{"compound": "Fr2AsOCl5", "space_group": "I4mm", "method": "r²SCAN+D3(BJ)", "electron band mass [m_e]": 0.86}
{"compound": "orthorhombic SnV3C2Ge2", "space_group": "Pmm2", "method": "PBEsol", "formation energy per atom [eV per atom]": 0.5}
{"compound": "PbSiP2", "space_group": "I-42d", "system": "on the lattice of CdSiP2", "method": "PBEsol", "remark": "without LO-TO splitting", "top zone-centre optical mode [cm^-1]": 573}
{"compound": "Cs3F2Cl", "space_group": "P-3m1", "method": "PET-MAD-S 1.6 (machine-learned potential)", "elastic stiffness constant C44 [GPa]": 14.57, "ν (Hill average)": 0.301, "polycrystalline longitudinal elastic wave velocity vl [km/s]": 2.825, "transverse elastic wave velocity in the polycrystal [km/s]": 1.508, "θD from elastic constants [K]": 158.8}